* Na2GaAlSe4 in I-4: r2SCAN+rVV10 minimum Al–Se interatomic distance 2.38 Å, minimum Ga–Se interatomic distance 2.40 Å, minimum Na–Se interatomic distance 2.87 Å
* trigonal LiYMgCl$_6$ in P-31c: DFT-r2SCAN minimum Mg–Cl interatomic distance 2.51 Å, minimum Y–Cl interatomic distance 2.64 Å, minimum Li–Cl interatomic distance 2.68 Å
* monoclinic C$_{12}$H$_{10}$CdN$_2$O$_8$ in P2/c: r2SCAN+rVV10 minimum H–O interatomic distance 0.99 Å, minimum H–C interatomic distance 1.08 Å, minimum C–O interatomic distance 1.26 Å, minimum N–O interatomic distance 1.30 Å, minimum N–C interatomic distance 1.36 Å, d$_{NN}$(C–C) 1.37 Å
* orthorhombic Cs$_2$AuBrF$_8$ in Immm: DFT-r2SCAN minimum Br–F interatomic distance 1.91 Å, minimum Au–F interatomic distance 1.93 Å, minimum Cs–F interatomic distance 2.96 Å
* tetragonal Ca$_2$PdCu$_3$P$_4$ in P-4m2: DFT-r2SCAN minimum Cu–P interatomic distance 2.29 Å, minimum Pd–P interatomic distance 2.44 Å, minimum Ca–P interatomic distance 3.10 Å
* TiMnRhIr in F-43m: DFT-r2SCAN minimum Mn–Rh interatomic distance 2.66 Å, minimum Ti–Ir interatomic distance 2.66 Å, minimum Ti–Rh interatomic distance 2.66 Å
* orthorhombic CaY$_4$S$_6$ in Cmcm: DFT-r2SCAN minimum Y–S interatomic distance 2.67 Å, minimum Ca–S interatomic distance 2.79 Å
* La4Ni2Ru in I-42d: DFT-r2SCAN minimum La–Ru interatomic distance 2.76 Å, minimum La–Ni interatomic distance 2.80 Å
* tetragonal Sc$_2$ZrAgN in P4/mmm: DFT-r2SCAN minimum Sc–N interatomic distance 2.20 Å, minimum Zr–N interatomic distance 2.24 Å, minimum Zr–Ag interatomic distance 3.11 Å
* monoclinic BaMg$_3$In$_9$ in C2/m: DFT-r2SCAN minimum Mg–In interatomic distance 3.01 Å, d$_{NN}$(In–In) 3.10 Å, minimum Ba–In interatomic distance 3.68 Å
* monoclinic AgInI$_2$ in C2/m: r2SCAN+rVV10 minimum Ag–I interatomic distance 2.84 Å, minimum In–I interatomic distance 3.32 Å
* tetragonal V$_2$NiRh in P4/mmm: DFT-r2SCAN minimum Ni–Rh interatomic distance 2.60 Å, d$_{NN}$(V–V) 2.60 Å
* triclinic C$_9$H$_{11}$N$_3$O$_2$S in P-1: r2SCAN+rVV10 minimum H–O interatomic distance 0.97 Å, minimum H–N interatomic distance 1.01 Å, minimum C–H interatomic distance 1.08 Å, minimum C–N interatomic distance 1.29 Å, minimum C–O interatomic distance 1.35 Å, d$_{NN}$(C–C) 1.38 Å
* cubic FeCo$_{10}$B$_3$ in Fm-3m: DFT-r2SCAN minimum Co–B interatomic distance 2.04 Å, minimum Fe–Co interatomic distance 2.34 Å
* Ti3Mo2Pd in P4/mmm: DFT-r2SCAN minimum Ti–Mo interatomic distance 2.68 Å, minimum Ti–Pd interatomic distance 2.77 Å
* Rb3UTe4 in No. 13: r2SCAN+rVV10 minimum U–Te interatomic distance 2.94 Å, minimum Rb–Te interatomic distance 3.50 Å